Calculated properties

the wet-etch reaction in which aqueous HF2⁻ breaks the Si-Si bond of silicon modeled as a Si(SiH3)(OH)2-SiH3 cluster (2 additional explicit water molecules, 1 M etchant, associative mechanism) was studied in PBE0-D3(BJ)/SMD//B3LYP-D4 (remark: this method missed its lab check; in ωB97M-V/SMD it lies below a neighboring minimum, so is no barrier from that side), where its TS3 Gibbs energy vs. free reactants (3 H transfers, 25 °C) equals 30.9 kJ/mol.